Computed values

hexagonal GaN, calcium replacing gallium, charge +1, spin 1, about Cs symmetry; PBEsol on HSE06 geometries; N↑ − N↓ summed over all Ca atoms: 0.06 electrons; N↑ − N↓ summed over all Ga atoms: 0.00 electrons; N↑ − N↓ summed over all N atoms: 1.94 electrons
monoclinic ZrO2 [P21/c], Ca on Zr's site next to Ta on Zr's site, charge -2, spin 1/2, about C1 symmetry; hybrid DFT (HSE06); N↑ − N↓ summed over all Ca atoms: 0.00 electrons; N↑ − N↓ summed over all O atoms: 0.24 electrons; N↑ − N↓ summed over all Ta atoms: 0.64 electrons; N↑ − N↓ summed over all Zr atoms: 0.12 electrons